Q: What does r2SCAN give for the zirconium gallium tin nitride Zr4GaSnN2 in P-6m2, no. 187?
A: The ⟨V_Bader⟩(Zr) is 14.4 Å^3, the ⟨V_Bader⟩(Ga) is 23.9 Å^3, the ⟨V_Bader⟩(Sn) is 27.1 Å^3 and the ⟨V_Bader⟩(N) is 12.6 Å^3.